Calculated properties

monoclinic Al₃In₂Y₃N₈ in Cm was studied in PBEsol, where its average distance from Al to its 5 nearest neighbors equals 2.136 Å.

triclinic InAlPO₅ in P1 was studied in r2SCAN, where its average distance from Al to its 5 nearest neighbors equals 1.949 Å.